## Ge4TeSeS4 (P1)
DFT-r2SCAN results
mean electronic relative permittivity: 5.110
long-wavelength refractive index (mean over directions): 2.260

## HfZn (P4/nmm)
DFT-HSE06 results
density of states within about 0.2 eV of the Fermi level: 0.505 states/eV per atom
mean Fermi velocity: 4.642 10⁵ m/s

## Rb<sub>2</sub>InBi (Cmcm, No. 63), same cell size and shape as Rb<sub>2</sub>AuBi
DFT-HSE06 results
calculated band gap: 0.00 eV

## BeZn<sub>3</sub>Te<sub>4</sub> (I-42m, No. 121), biaxial ε<sub>∥</sub> = +1%, (001) plane
PET-OMAD-S+D3(BJ) (machine-learned potential) results
volume: 25.6 Å³/atom